Calculated properties

1. gaseous TeF4⁺, doublet, cation of: tellurium tetrafluoride: ωB97X-D3(BJ) shortest Te-F distance (center to ligand) 1.801 Å, longest Te-F distance (center to ligand) 1.867 Å, smallest F-Te-F angle 95 degrees, largest F-Te-F angle 163 degrees